{"compound": "Y4C3", "space_group": "I-43d", "system": "(110) surface plane, terminated by a half-occupied layer of Y over Y, from the bulk band edges", "method": "r2SCAN", "EA [eV]": 2.41}
{"compound": "Ruddlesden–Popper Sn2Ba3O7", "system": "(112) surface plane, terminated by a half-occupied layer of BaO over Sn, from the bulk band edges", "method": "r2SCAN", "EA [eV]": 2.75}
{"compound": "MgTa2S4", "space_group": "Imm2", "system": "(010) surface, ending in half a plane of Mg over 2 S, from the bulk band edges", "method": "r2SCAN", "EA [eV]": 3.65}
{"compound": "La4Ga6O15", "space_group": "Ima2", "system": "(100) surface, ending in half a plane of O over La2Ga2O5, from the bulk band edges", "method": "HSE06", "EA [eV]": 2.53}
{"compound": "La(H2PO2)3·H2O", "space_group": "P-1", "system": "(01-1) surface plane, terminated by H over H, 2 H, P and O, from the bulk band edges", "method": "HSE06", "EA [eV]": 0.31}
{"compound": "FeCa6N5", "space_group": "P63/mcm", "system": "(10-12) surface plane, terminated by Ca over N, Ca, N, Ca and N, from the bulk band edges", "method": "HSE06", "EA [eV]": 0.87}
{"compound": "Al2SrSiO3N2", "space_group": "P212121", "system": "(010) surface plane, terminated by N (out of AlN) over Al (out of AlN), Sr, O, AlON, SiO, SiO, AlON, O, Sr, AlN, AlN and Sr, from the bulk band edges", "method": "r2SCAN", "EA [eV]": 1.35}
{"compound": "Sr2Mg(BO3)2", "space_group": "C2/m", "system": "(20-1) surface, ending in O (out of BO) over B (out of BO) and Sr, from the bulk band edges", "method": "r2SCAN", "EA [eV]": 1.56}
{"compound": "anti-bixbyite trimagnesium dinitride", "system": "(110) surface plane, terminated by Mg3N over 2 N, from the bulk band edges", "method": "HSE06", "EA [eV]": 2.27}
{"compound": "Fe2Sr3O8", "space_group": "C2/m", "system": "(001) surface plane, terminated by Sr over 2 O, from the bulk band edges", "method": "r2SCAN", "EA [eV]": 2.79}
{"compound": "Cs2ZnBr4 (caesium tetrabromozincate)", "space_group": "Pnma", "system": "(100) surface plane, terminated by Br over Cs, from the bulk band edges", "method": "HSE06", "EA [eV]": 1.41}
{"compound": "NbHfO4", "space_group": "I41md", "system": "(110) surface plane, terminated by 2 O over HfNb, from the bulk band edges", "method": "r2SCAN", "EA [eV]": 4.10}
{"compound": "LaBO3 (lanthanum orthoborate)", "space_group": "Pnma", "system": "(100) surface plane, terminated by BO3 over 2 La, from the bulk band edges", "method": "HSE06", "EA [eV]": 0.36}
{"compound": "InNbO4", "space_group": "C2/m", "system": "(110) surface, ending in O over O and In, from the bulk band edges", "method": "HSE06", "EA [eV]": 3.01}
{"compound": "AlTlI4", "space_group": "P21/c", "system": "(100) surface plane, terminated by 2 I over Tl, from the bulk band edges", "method": "HSE06", "EA [eV]": 2.59}
{"compound": "CdGeN2 (cadmium germanium nitride)", "space_group": "I-42d", "system": "(101) surface plane, terminated by a half-occupied layer of N over Cd, from the bulk band edges", "method": "r2SCAN", "EA [eV]": 3.97}
{"compound": "Cd4ZnS5", "space_group": "R3m", "system": "(11-20) surface, ending in Cd4ZnS5 over Cd4ZnS5, from the bulk band edges", "method": "HSE06", "EA [eV]": 4.32}
{"compound": "AlAg2AsSe4", "space_group": "I-4", "system": "(110) surface plane, terminated by Se over AgAs, from the bulk band edges", "method": "HSE06", "EA [eV]": 4.09}
{"compound": "ZnBeSe2", "space_group": "Cm", "system": "(30-1) surface, ending in Se over Zn2Be2Se3, from the bulk band edges", "method": "HSE06", "EA [eV]": 2.75}
{"compound": "C28H24CoN4O10", "space_group": "P-1", "system": "(101) surface plane, terminated by HO (out of CH2O) over C (out of C2ON), N (out of H2ON), H (out of H3O), C and CH2, from the bulk band edges", "method": "r2SCAN+rVV10", "EA [eV]": 3.48}
{"compound": "WTaO4", "space_group": "Cmmm", "system": "(010) surface plane, terminated by O over TaWO2, from the bulk band edges", "method": "r2SCAN+U", "EA [eV]": 4.16}
{"compound": "NiZnP4O12", "space_group": "C2/c", "system": "(11-1) surface plane, terminated by O (out of PO) over P, O, O (out of ZnO), a half-occupied layer of O and 2 O, from the bulk band edges", "method": "HSE06", "EA [eV]": 4.22}
{"compound": "Ga2Ge2O7", "space_group": "P21/c", "system": "(010) surface plane, terminated by O over O and Ga, from the bulk band edges", "method": "r2SCAN", "EA [eV]": 4.92}
{"compound": "GeP2", "space_group": "Pbam", "system": "(010) surface, ending in P over P and P, from the bulk band edges", "method": "r2SCAN+rVV10", "EA [eV]": 4.30}